First-principles data

1. CaCu5-type SrCu5(10-11) surface (P6/mmm), terminated by a half layer of Cu over Cu and SrCu2: r2SCAN meta-GGA specific surface energy 1.2 J/m^2
2. BaCoRhGe2(001) surface (I-4m2), terminated by a half layer of Ba over Ge: r2SCAN meta-GGA specific surface energy 0.8 J/m^2
3. rocksalt YN(210) surface, terminated by YN over YN: r2SCAN meta-GGA specific surface energy 1.7 J/m^2
4. Ba2NdBiO6(001) surface (C2/m), terminated by a half layer of Bi over 2 O: r2SCAN meta-GGA specific surface energy 1.1 J/m^2
5. Pt5ZnP(100) surface (P4/mmm), terminated by a half layer of Pt2Zn over Pt3P: r2SCAN meta-GGA specific surface energy 1.9 J/m^2
6. MnAl2Si(10-10) surface (P63/mmc), terminated by a half layer of Si over MnAl2: r2SCAN meta-GGA specific surface energy 1.5 J/m^2
7. GaIrS(010) surface (Pmn21), terminated by S over Ir: r2SCAN meta-GGA specific surface energy 1.2 J/m^2
8. Cr2TiTe6(40-1) surface (C2/m), terminated by Te over Te, Cr, Te and Ti: r²SCAN+rVV10 specific surface energy 0.4 J/m^2
9. Sr6Ge5N2 (Pmmn), (001) surface, ending in 2 Sr over 2 Ge: r2SCAN meta-GGA specific surface energy 0.8 J/m^2
10. VSe (P63/mmc), (10-12) surface, ending in Se over 2 V: r2SCAN meta-GGA specific surface energy 1.0 J/m^2
11. Ba3V4O13(20-1) surface (C2/c), terminated by O over O and VO3: r2SCAN meta-GGA specific surface energy 0.5 J/m^2
12. C15 TmIr2(111) surface, terminated by a half layer of Ir over Tm: r2SCAN meta-GGA specific surface energy 2.3 J/m^2